When SrCu3Mn4O12 [Im-3] is calculated with HSE06, the theoretical band gap is 1.2 eV.
When Sr2CaMgSe4 [P2/m] is calculated with HSE06, the theoretical band gap is 3.0 eV.